First-principles data

delta-Ni2Al3 / r²SCAN / crystallographic density Dx 4.87 g/cm^3 / decomposition energy ΔEd (compound minus competing phases) -25 meV/atom / atomization energy per atom 4.66 eV atom⁻¹ / N(EF) 0.23 per eV per atom; vs observed: density = 4.787 g/cm³ (X-ray)
rhombohedral Cu8 Li15 Sn6 in R-3m / r²SCAN / crystallographic density Dx 5.05 g/cm^3 / decomposition energy ΔEd (compound minus competing phases) 52 meV/atom / atomization energy per atom 2.83 eV atom⁻¹ / N(EF) 0.29 per eV per atom
orthorhombic scandium oxychloride in Pmmn / r²SCAN / crystallographic density Dx 2.78 g/cm^3 / decomposition energy ΔEd (compound minus competing phases) -42 meV/atom / atomization energy per atom 5.99 eV atom⁻¹
monoclinic In2 K1 Na4 in C2/m / r²SCAN / crystallographic density Dx 2.75 g/cm^3 / decomposition energy ΔEd (compound minus competing phases) 58 meV/atom / atomization energy per atom 1.52 eV atom⁻¹ / N(EF) 0.31 per eV per atom
orthorhombic Be1 Bi1 Li1 in Pnma / r²SCAN+rVV10 / crystallographic density Dx 6.57 g/cm^3 / decomposition energy ΔEd (compound minus competing phases) 206 meV/atom / atomization energy per atom 2.76 eV atom⁻¹
antifluorite Rb2Te in Fm-3m / r²SCAN+rVV10 / crystallographic density Dx 3.26 g/cm^3 / decomposition energy ΔEd (compound minus competing phases) 8 meV/atom / atomization energy per atom 2.58 eV atom⁻¹; vs observed: Rb2Te (phase not stated): density = 3.62 g/cm³ (pycnometric)
TlCdAsTe3 in R3m / r²SCAN / crystallographic density Dx 6.53 g/cm^3 / decomposition energy ΔEd (compound minus competing phases) 66 meV/atom / atomization energy per atom 2.36 eV atom⁻¹
tetragonal K1 Na2 S4 Ta1 in P-421c / r²SCAN+rVV10 / crystallographic density Dx 3.38 g/cm^3 / decomposition energy ΔEd (compound minus competing phases) -7 meV/atom / atomization energy per atom 4.37 eV atom⁻¹
chalcopyrite zinc tin antimonide / r²SCAN / crystallographic density Dx 5.62 g/cm^3 / decomposition energy ΔEd (compound minus competing phases) -44 meV/atom / atomization energy per atom 2.55 eV atom⁻¹; vs observed: density = 5.752 g/cm³ (chalcopyrite, X-ray)
orthorhombic Br1 I2 Rb1 in Pnma / r²SCAN+rVV10 / crystallographic density Dx 4.45 g/cm^3 / decomposition energy ΔEd (compound minus competing phases) -9 meV/atom / atomization energy per atom 2.31 eV atom⁻¹
kagome metal potassium vanadium antimonide / r²SCAN+rVV10 / crystallographic density Dx 5.73 g/cm^3 / decomposition energy ΔEd (compound minus competing phases) 25 meV/atom / atomization energy per atom 3.60 eV atom⁻¹ / N(EF) 0.32 per eV per atom
orthorhombic Ag1 F4 Li1 in Ibam / r²SCAN / crystallographic density Dx 4.41 g/cm^3 / atomization energy per atom 3.20 eV atom⁻¹
rhombohedral chromia in R-3c / r²SCAN+U+rVV10 / crystallographic density Dx 5.24 g/cm^3 / decomposition energy ΔEd (compound minus competing phases) -178 meV/atom; vs observed: density = 5.22 g/cm³ (hexagonal, 298 K)
tetragonal Cu1 Li3 N2 Sr1 in I41md / r²SCAN / crystallographic density Dx 3.52 g/cm^3 / decomposition energy ΔEd (compound minus competing phases) 18 meV/atom / atomization energy per atom 3.35 eV atom⁻¹
rhombohedral Nb5 V8 in R3m / GGA-PBE / crystallographic density Dx 7.18 g/cm^3 / decomposition energy ΔEd (compound minus competing phases) 45 meV/atom / atomization energy per atom 6.01 eV atom⁻¹ / N(EF) 1.27 per eV per atom
rhombohedral Al3 Ca2 Mg1 in R-3m / r²SCAN / crystallographic density Dx 2.27 g/cm^3 / decomposition energy ΔEd (compound minus competing phases) 25 meV/atom / atomization energy per atom 3.06 eV atom⁻¹ / N(EF) 0.48 per eV per atom